DFT results

The initial uptake of MoCl5 with no inhibitor on bare Mo(110) versus amorphous Si$_{3}$N$_{4}$ with 4.3 NH$_{2}$ and 4.3 NH per nm² (partial pressure of the precursor: 10 Pa) was studied in transition-state theory on rev-vdW-DF2//r²SCAN+rVV10 (no better than guessing on published processes) (remark: this method missed its lab check on sticking probabilities; first steps on ideal surfaces, not a film's selectivity; one patch of a glass that a learned potential made; the slab has a lower form; this approach missed its lab check on selectivity; uptake on Mo(110) may be too high; uptake on Si3N4 may be too high), where its log10 of the uptake rate on Mo(110) over that on Si3N4 (250 °C) equals 0.0 and its log10 of the uptake rate on Mo(110) over that on Si3N4 (400 °C) equals 0.5.